crystal & symmetry & theory & remark & ΔE_mix vs. P-3m1 BaSi2 and P-3m1 CaSi2 [meV/atom] \\
\hline
BaCa2Si6 & R-3 & DFT-HSE06 & doubtful: it includes the strain energy of another functional's geometry & 10.47 \\